First-principles data

LaCo2Zn2 (space group I4/mmm) (using the LaPt2Zn2 cell parameters) was studied in DFT-PBEsol, where its single-crystal elastic constant C13 equals 22.24 GPa, its single-crystal elastic constant C33 equals 54.57 GPa, its single-crystal elastic constant C44 equals 24.72 GPa, its maximum atom-resolved spin moment equals 0.948 μ_B, its isotropic Poisson ratio (VRH) equals 0.244 and its polycrystalline longitudinal sound velocity equals 2.971 km s⁻¹. CrFe5Si2 (space group I4/mmm) (using the CrFe5Al2 cell parameters) was studied in DFT-PBEsol (remark: doubtful), where its single-crystal elastic constant C13 equals 173.2 GPa, its single-crystal elastic constant C33 equals 274.8 GPa, its single-crystal elastic constant C44 equals 151.4 GPa, its maximum atom-resolved spin moment equals 2.600 μ_B, its isotropic Poisson ratio (VRH) equals 0.284 and its polycrystalline longitudinal sound velocity equals 6.692 km s⁻¹. CsKZn2As2 (space group P-3m1) was studied in DFT-r2SCAN, where its single-crystal elastic constant C13 equals 9.33 GPa, its single-crystal elastic constant C33 equals 50.27 GPa, its single-crystal elastic constant C44 equals 15.73 GPa, its isotropic Poisson ratio (VRH) equals 0.215, its polycrystalline longitudinal sound velocity equals 3.937 km s⁻¹ and its S-wave velocity of the polycrystalline material equals 2.373 km s⁻¹. Within SOGGA, Fe2NiZnN (space group P4/mmm) is found to have a single-crystal elastic constant C13 of 123.9 GPa, a single-crystal elastic constant C33 of 376.4 GPa, a single-crystal elastic constant C44 of 87.94 GPa, a maximum atom-resolved spin moment of 1.821 μ_B, an isotropic Poisson ratio (VRH) of 0.288 and a polycrystalline longitudinal sound velocity of 6.465 km s⁻¹. HfZrAg (space group I4mm) was studied in DFT-r2SCAN, where its single-crystal elastic constant C13 equals 96.71 GPa, its single-crystal elastic constant C33 equals 148.3 GPa, its single-crystal elastic constant C44 equals 69.68 GPa, its isotropic Poisson ratio (VRH) equals 0.311, its polycrystalline longitudinal sound velocity equals 4.243 km s⁻¹ and its S-wave velocity of the polycrystalline material equals 2.223 km s⁻¹. Na2MgGeS4 (space group I-42m) was studied in DFT-PBEsol, where its single-crystal elastic constant C13 equals 14.41 GPa, its single-crystal elastic constant C33 equals 112.2 GPa, its single-crystal elastic constant C44 equals 9.60 GPa, its isotropic Poisson ratio (VRH) equals 0.311, its polycrystalline longitudinal sound velocity equals 4.414 km s⁻¹ and its S-wave velocity of the polycrystalline material equals 2.312 km s⁻¹. Within DFT-r2SCAN, TiZnGa2 (space group P4/mmm) is found to have a single-crystal elastic constant C13 of 64.98 GPa, a single-crystal elastic constant C33 of 227.1 GPa, a single-crystal elastic constant C44 of 69.49 GPa, an isotropic Poisson ratio (VRH) of 0.233, a polycrystalline longitudinal sound velocity of 5.553 km s⁻¹ and a S-wave velocity of the polycrystalline material of 3.275 km s⁻¹. In experiments on UPS (P4/nmm), the ordered moment is 1.6 μB (ZrSiS type, for U). UPS (space group P4/nmm) was studied in DFT-r2SCAN, where its single-crystal elastic constant C13 equals 52.04 GPa, its single-crystal elastic constant C33 equals 154.4 GPa, its single-crystal elastic constant C44 equals 58.43 GPa, its maximum atom-resolved spin moment equals 2.216 μ_B, its isotropic Poisson ratio (VRH) equals 0.227 and its polycrystalline longitudinal sound velocity equals 4.596 km s⁻¹.